Simulation summary

Formula; Space group; Theory; Electron band mass [m₀]
Cs3RbCd4O2Se4; P1; r2SCAN; 0.24
HgZnBe2S4; Pm; PBEsol; 0.26
IrPTe; P2_13; TPSS; 0.60
CaSrNH; Imma; LDA; 0.61